{"compound": "Si-CH₃-capped amorphous SiO₂ with 4.1 groups per nm²", "system": "one impact of a neutral 15 eV Ar atom, incident along the normal, on a line that passes 0.98 Å from H 1.2 Å above the top and 1.54 Å from H 1.4 Å above the top, slab at 0 K", "method": "r2SCAN molecular dynamics", "remark": "the total energy wasn't well conserved; one trajectory, not a mean; a learned potential made the glass", "peak recoil kinetic energy of any single O atom in the slab [eV]": 0.39, "peak recoil kinetic energy of any single Si atom in the slab [eV]": 1.24, "peak recoil kinetic energy of any single C atom in the slab [eV]": 2.53, "peak recoil kinetic energy of any single H atom in the slab [eV]": 0.49}